When a Zn atom (in C2H5Zn; bonded to C, and to 2 O of the surface) of reacted ZnEt2 (split into C2H5Zn (on O) and C2H5 (on In)) on bare a-InGaZnO₄ surface (adsorbed at an areal density of 0.86/nm²) is calculated with PBEsol ΔSCF on r2SCAN+rVV10 geometries (remark: its lab check passed, but had no case like this; one small patch, and a learned potential made the glass; other products may be lower), the Zn 2p3/2 core-level shift with respect to the substrate line is 0.09 eV.